First-principles data

compound  system  method  remark  result
(2×1)-reconstructed Ge(100) surface with each dimer atom capped by a single H  etch step (*Ge)2(*GeH)GeH + HF(g) + H2O(g) → (*Ge)2GeHF + *GeH2 + H2O(g) (HF breaking the Ge-Ge dimer bond, with H2O as the proton's relay), 1.28 nm² surface cell  HSE06-D3(BJ)//r²SCAN+rVV10 with a ωB97M-V cluster correction  r2SCAN+rVV10 missed its lab check on barriers  E_a (from the adsorbed state) 1.64 eV
α-quartz SiO2(10-10) at 7.6 vicinal silanol groups/nm²  etch step (*O)Si(OH)3 + H2O(g) + H2O(g) → *OH + H2O(g) + Si(OH)4(g) (H2O breaking the last Si-O back bond, with a second H2O as the proton's relay; once the site has reacted with 2 H2O), 1.31 nm² surface cell  HSE06-D3(BJ)//r²SCAN+rVV10  r2SCAN+rVV10 missed its lab check on barriers; a higher saddle may lie on the way; other bonds change too  E_a (from the adsorbed state) 1.64 eV; transition-state energy relative to the separated reactants 0.32 eV; E_a,rev (from adsorbed products) 1.14 eV